Simulation summary

compound; case; theory; remark; result
neutral Sb atom interacting with a neutral Ba atom in vacuum; lowest electronic state found, relative to the separate atoms; scalar-relativistic Hartree-Fock; not checked against measurements; "pair interaction energy at an interatomic distance of 0.8 Å 804.3 eV; pair interaction energy at an interatomic distance of 0.9 Å 516.0 eV; pair interaction energy at an interatomic distance of 1 Å 336.8 eV; pair interaction energy at an interatomic distance of 1.1 Å 226.4 eV; pair interaction energy at an interatomic distance of 1.2 Å 156.3 eV; pair interaction energy at an interatomic distance of 1.3 Å 110.3 eV"
neutral B atom interacting with a neutral In atom in vacuum; lowest electronic state found, relative to the separate atoms; scalar-relativistic LDA; not checked against measurements; "pair interaction energy at an interatomic distance of 0.4 Å 966.0 eV; pair interaction energy at an interatomic distance of 0.45 Å 713.1 eV; pair interaction energy at an interatomic distance of 0.5 Å 538.6 eV; pair interaction energy at an interatomic distance of 0.6 Å 310.3 eV; pair interaction energy at an interatomic distance of 0.7 Å 180.4 eV; pair interaction energy at an interatomic distance of 0.8 Å 108.0 eV"
an isolated pair of neutral Ba and Bi atoms; lowest electronic state found, relative to the separate atoms; scalar-relativistic r²SCAN; not checked against measurements; "pair interaction energy at an interatomic distance of 0.4 Å 9635.2 eV; pair interaction energy at an interatomic distance of 0.45 Å 6797.2 eV; pair interaction energy at an interatomic distance of 0.5 Å 4950.1 eV; pair interaction energy at an interatomic distance of 0.6 Å 2743.4 eV; pair interaction energy at an interatomic distance of 0.7 Å 1601.6 eV; pair interaction energy at an interatomic distance of 0.8 Å 989.0 eV"
neutral Zn atom interacting with a neutral Br atom in vacuum; lowest electronic state found, relative to the separate atoms; scalar-relativistic ωB97M-V; not checked against measurements; "pair interaction energy at an interatomic distance of 1.2 Å 44.03 eV; pair interaction energy at an interatomic distance of 1.3 Å 27.95 eV; pair interaction energy at an interatomic distance of 1.4 Å 17.40 eV; pair interaction energy at an interatomic distance of 1.5 Å 10.42 eV; pair interaction energy at an interatomic distance of 1.6 Å 5.809 eV; pair interaction energy at an interatomic distance of 1.8 Å 0.845 eV"
neutral H atom interacting with a neutral He atom in vacuum; lowest electronic state found, relative to the separate atoms; scalar-relativistic CCSD(T); not checked against measurements; "pair interaction energy at an interatomic distance of 0.25 Å 39.14 eV; pair interaction energy at an interatomic distance of 0.3 Å 26.81 eV; pair interaction energy at an interatomic distance of 0.35 Å 19.27 eV; pair interaction energy at an interatomic distance of 0.4 Å 14.48 eV; pair interaction energy at an interatomic distance of 0.45 Å 11.33 eV; pair interaction energy at an interatomic distance of 0.5 Å 9.144 eV"
neutral Ga atom interacting with a neutral Zr atom in vacuum; lowest electronic state found, relative to the separate atoms; scalar-relativistic ωB97M-V; not checked against measurements; "pair interaction energy at an interatomic distance of 0.7 Å 591.3 eV; pair interaction energy at an interatomic distance of 0.8 Å 349.2 eV; pair interaction energy at an interatomic distance of 0.9 Å 217.9 eV; pair interaction energy at an interatomic distance of 1 Å 140.7 eV; pair interaction energy at an interatomic distance of 1.1 Å 91.99 eV; pair interaction energy at an interatomic distance of 1.2 Å 60.40 eV"
neutral Kr atom interacting with a neutral Ag atom in vacuum; lowest electronic state found, relative to the separate atoms; scalar-relativistic CCSD(T); not checked against measurements; "pair interaction energy at an interatomic distance of 1.1 Å 123.7 eV; pair interaction energy at an interatomic distance of 1.2 Å 80.02 eV; pair interaction energy at an interatomic distance of 1.3 Å 52.66 eV; pair interaction energy at an interatomic distance of 1.4 Å 35.01 eV; pair interaction energy at an interatomic distance of 1.5 Å 23.37 eV; pair interaction energy at an interatomic distance of 1.6 Å 15.63 eV"
an isolated pair of neutral V and Tc atoms; lowest electronic state found, relative to the separate atoms; scalar-relativistic LDA; not checked against measurements; "pair interaction energy at an interatomic distance of 0.6 Å 926.7 eV; pair interaction energy at an interatomic distance of 0.7 Å 516.8 eV; pair interaction energy at an interatomic distance of 0.8 Å 284.5 eV; pair interaction energy at an interatomic distance of 0.9 Å 159.1 eV; pair interaction energy at an interatomic distance of 1 Å 89.24 eV; pair interaction energy at an interatomic distance of 1.1 Å 48.48 eV"
an isolated pair of neutral Ca and Xe atoms; lowest electronic state found, relative to the separate atoms; scalar-relativistic CCSD(T); not checked against measurements; "pair interaction energy at an interatomic distance of 2.2 Å 4.484 eV; pair interaction energy at an interatomic distance of 2.4 Å 2.489 eV; pair interaction energy at an interatomic distance of 2.6 Å 1.430 eV; pair interaction energy at an interatomic distance of 2.8 Å 0.864 eV; pair interaction energy at an interatomic distance of 3 Å 0.551 eV; pair interaction energy at an interatomic distance of 3.25 Å 0.331 eV"
neutral B atom interacting with a neutral W atom in vacuum; lowest electronic state found, relative to the separate atoms; scalar-relativistic CCSD(T); "not checked against measurements; lacks spin-orbit coupling, which matters here"; "pair interaction energy at an interatomic distance of 1.3 Å 6.876 eV; pair interaction energy at an interatomic distance of 1.4 Å 2.750 eV; pair interaction energy at an interatomic distance of 1.5 Å 0.246 eV; pair interaction energy at an interatomic distance of 1.6 Å -1.268 eV; pair interaction energy at an interatomic distance of 1.8 Å -2.466 eV"
an isolated pair of neutral Co and Ta atoms; lowest electronic state found, relative to the separate atoms; scalar-relativistic ωB97M-V; not checked against measurements; "pair interaction energy at an interatomic distance of 0.7 Å 689.7 eV; pair interaction energy at an interatomic distance of 0.8 Å 380.2 eV; pair interaction energy at an interatomic distance of 0.9 Å 216.4 eV"
neutral O atom interacting with a neutral Ta atom in vacuum; lowest electronic state found, relative to the separate atoms; scalar-relativistic r²SCAN; "not checked against measurements; lacks spin-orbit coupling, which matters here"; "pair interaction energy at an interatomic distance of 0.8 Å 142.7 eV; pair interaction energy at an interatomic distance of 0.9 Å 79.16 eV; pair interaction energy at an interatomic distance of 1 Å 43.00 eV; pair interaction energy at an interatomic distance of 1.1 Å 21.62 eV; pair interaction energy at an interatomic distance of 1.2 Å 8.406 eV; pair interaction energy at an interatomic distance of 1.3 Å 0.339 eV"
neutral Ar atom interacting with a neutral Xe atom in vacuum; lowest electronic state found, relative to the separate atoms; scalar-relativistic PBE0; the same calculation in r2SCAN missed its lab check on noble gases' repulsion below 80 eV; "pair interaction energy at an interatomic distance of 3.25 Å 0.149 eV; pair interaction energy at an interatomic distance of 3.5 Å 0.054 eV; pair interaction energy at an interatomic distance of 3.75 Å 0.016 eV"
neutral Li atom interacting with a neutral Tc atom in vacuum; lowest electronic state found, relative to the separate atoms; scalar-relativistic MP2; "not checked against measurements; less sure, as one determinant describes the pair poorly"; pair interaction energy at an interatomic distance of 2.2 Å -0.255 eV
an isolated pair of neutral B and Nb atoms; lowest electronic state found, relative to the separate atoms; scalar-relativistic CCSD(T); not checked against measurements; "pair interaction energy at an interatomic distance of 0.125 Å 9543.7 eV; pair interaction energy at an interatomic distance of 0.15 Å 6890.9 eV; pair interaction energy at an interatomic distance of 0.2 Å 4022.6 eV; pair interaction energy at an interatomic distance of 0.25 Å 2613.8 eV; pair interaction energy at an interatomic distance of 0.3 Å 1768.6 eV; pair interaction energy at an interatomic distance of 0.35 Å 1216.5 eV"
neutral Be atom interacting with a neutral Ag atom in vacuum; lowest electronic state found, relative to the separate atoms; scalar-relativistic PBE0; not checked against measurements; "pair interaction energy at an interatomic distance of 0.125 Å 8636.9 eV; pair interaction energy at an interatomic distance of 0.15 Å 6267.2 eV; pair interaction energy at an interatomic distance of 0.2 Å 3708.3 eV; pair interaction energy at an interatomic distance of 0.25 Å 2385.2 eV; pair interaction energy at an interatomic distance of 0.3 Å 1580.9 eV; pair interaction energy at an interatomic distance of 0.35 Å 1077.7 eV"
neutral Co atom interacting with a neutral Cs atom in vacuum; lowest electronic state found, relative to the separate atoms; scalar-relativistic CCSD(T); not checked against measurements; "pair interaction energy at an interatomic distance of 1.6 Å 9.702 eV; pair interaction energy at an interatomic distance of 2.2 Å 0.475 eV; pair interaction energy at an interatomic distance of 2.4 Å -0.132 eV"
neutral Ga atom interacting with a neutral Cd atom in vacuum; lowest electronic state found, relative to the separate atoms; scalar-relativistic LDA; not checked against measurements; "pair interaction energy at an interatomic distance of 2.2 Å -0.022 eV; pair interaction energy at an interatomic distance of 2.4 Å -0.534 eV; pair interaction energy at an interatomic distance of 2.6 Å -0.686 eV"
an isolated pair of neutral O and Zn atoms; lowest electronic state found, relative to the separate atoms; scalar-relativistic ωB97M-V; not checked against measurements; "pair interaction energy at an interatomic distance of 0.9 Å 50.86 eV; pair interaction energy at an interatomic distance of 1 Å 29.55 eV; pair interaction energy at an interatomic distance of 1.1 Å 16.33 eV; pair interaction energy at an interatomic distance of 1.2 Å 8.274 eV; pair interaction energy at an interatomic distance of 1.3 Å 3.524 eV; pair interaction energy at an interatomic distance of 1.4 Å 0.859 eV"
neutral He atom interacting with a neutral V atom in vacuum; lowest electronic state found, relative to the separate atoms; scalar-relativistic PBE0; not checked against measurements; "pair interaction energy at an interatomic distance of 2 Å 0.194 eV; pair interaction energy at an interatomic distance of 2.2 Å 0.141 eV; pair interaction energy at an interatomic distance of 2.4 Å 0.106 eV"
neutral Ag atom interacting with a neutral Tl atom in vacuum; lowest electronic state found, relative to the separate atoms; scalar-relativistic Hartree-Fock; "not checked against measurements; lacks spin-orbit coupling, which matters here"; "pair interaction energy at an interatomic distance of 1.2 Å 140.6 eV; pair interaction energy at an interatomic distance of 1.3 Å 93.45 eV; pair interaction energy at an interatomic distance of 1.4 Å 61.72 eV; pair interaction energy at an interatomic distance of 1.5 Å 40.48 eV; pair interaction energy at an interatomic distance of 1.6 Å 26.51 eV; pair interaction energy at an interatomic distance of 1.8 Å 11.34 eV"
neutral He atom interacting with a neutral Nb atom in vacuum; lowest electronic state found, relative to the separate atoms; scalar-relativistic r²SCAN; not checked against measurements; pair interaction energy at an interatomic distance of 2.2 Å 0.056 eV
neutral F atom interacting with a neutral I atom in vacuum; lowest electronic state found, relative to the separate atoms; scalar-relativistic LDA; not checked against measurements; "pair interaction energy at an interatomic distance of 1.1 Å 41.17 eV; pair interaction energy at an interatomic distance of 1.2 Å 22.25 eV; pair interaction energy at an interatomic distance of 1.3 Å 10.83 eV; pair interaction energy at an interatomic distance of 1.4 Å 3.996 eV; pair interaction energy at an interatomic distance of 1.5 Å -0.027 eV; pair interaction energy at an interatomic distance of 1.6 Å -2.323 eV"
neutral K atom interacting with a neutral Mn atom in vacuum; lowest electronic state found, relative to the separate atoms; scalar-relativistic MP2; not checked against measurements; "pair interaction energy at an interatomic distance of 1.1 Å 46.71 eV; pair interaction energy at an interatomic distance of 1.2 Å 30.91 eV; pair interaction energy at an interatomic distance of 1.3 Å 20.84 eV; pair interaction energy at an interatomic distance of 1.4 Å 14.71 eV; pair interaction energy at an interatomic distance of 1.5 Å 10.45 eV; pair interaction energy at an interatomic distance of 1.6 Å 7.984 eV"
an isolated pair of neutral Xe and Au atoms; lowest electronic state found, relative to the separate atoms; scalar-relativistic Hartree-Fock; not checked against measurements; "pair interaction energy at an interatomic distance of 1.5 Å 43.47 eV; pair interaction energy at an interatomic distance of 1.6 Å 29.15 eV; pair interaction energy at an interatomic distance of 1.8 Å 13.24 eV; pair interaction energy at an interatomic distance of 2 Å 6.120 eV; pair interaction energy at an interatomic distance of 2.2 Å 2.955 eV; pair interaction energy at an interatomic distance of 2.4 Å 1.548 eV"
neutral Fe atom interacting with a neutral Tc atom in vacuum; lowest electronic state found, relative to the separate atoms; scalar-relativistic r²SCAN; not checked against measurements; "pair interaction energy at an interatomic distance of 0.6 Å 987.9 eV; pair interaction energy at an interatomic distance of 0.7 Å 530.3 eV; pair interaction energy at an interatomic distance of 0.8 Å 293.8 eV"
neutral Sn atom interacting with a neutral Ta atom in vacuum; lowest electronic state found, relative to the separate atoms; scalar-relativistic MP2; "not checked against measurements; lacks spin-orbit coupling, which matters here; less sure, as one determinant describes the pair poorly"; pair interaction energy at an interatomic distance of 1.6 Å 21.16 eV
neutral B atom interacting with a neutral Sn atom in vacuum; lowest electronic state found, relative to the separate atoms; scalar-relativistic PBE0; not checked against measurements; "pair interaction energy at an interatomic distance of 1.5 Å 3.896 eV; pair interaction energy at an interatomic distance of 1.6 Å 1.520 eV; pair interaction energy at an interatomic distance of 1.8 Å -1.334 eV; pair interaction energy at an interatomic distance of 2 Å -2.546 eV"
neutral Ba atom interacting with a neutral Ta atom in vacuum; lowest electronic state found, relative to the separate atoms; scalar-relativistic PBE0; not checked against measurements; "pair interaction energy at an interatomic distance of 0.4 Å 8595.4 eV; pair interaction energy at an interatomic distance of 0.45 Å 5937.4 eV; pair interaction energy at an interatomic distance of 0.5 Å 4245.9 eV; pair interaction energy at an interatomic distance of 0.6 Å 2326.2 eV; pair interaction energy at an interatomic distance of 0.7 Å 1332.5 eV; pair interaction energy at an interatomic distance of 0.8 Å 791.6 eV"
an isolated pair of neutral Al and Ar atoms; lowest electronic state found, relative to the separate atoms; scalar-relativistic CCSD(T); not checked against measurements; "pair interaction energy at an interatomic distance of 1 Å 75.43 eV; pair interaction energy at an interatomic distance of 1.1 Å 52.24 eV; pair interaction energy at an interatomic distance of 1.2 Å 35.53 eV; pair interaction energy at an interatomic distance of 1.3 Å 24.00 eV; pair interaction energy at an interatomic distance of 1.4 Å 16.25 eV; pair interaction energy at an interatomic distance of 1.5 Å 11.09 eV"
neutral Li atom interacting with a neutral Ru atom in vacuum; lowest electronic state found, relative to the separate atoms; scalar-relativistic ωB97M-V; not checked against measurements; "pair interaction energy at an interatomic distance of 1.4 Å 3.101 eV; pair interaction energy at an interatomic distance of 1.5 Å 1.888 eV; pair interaction energy at an interatomic distance of 1.6 Å 0.956 eV; pair interaction energy at an interatomic distance of 1.8 Å -0.269 eV; pair interaction energy at an interatomic distance of 2 Å -1.048 eV"
neutral F atom interacting with a neutral Te atom in vacuum; lowest electronic state found, relative to the separate atoms; scalar-relativistic r²SCAN; not checked against measurements; "pair interaction energy at an interatomic distance of 0.5 Å 924.1 eV; pair interaction energy at an interatomic distance of 0.6 Å 521.7 eV; pair interaction energy at an interatomic distance of 0.7 Å 314.1 eV; pair interaction energy at an interatomic distance of 0.8 Å 197.7 eV; pair interaction energy at an interatomic distance of 0.9 Å 124.5 eV; pair interaction energy at an interatomic distance of 1 Å 74.83 eV"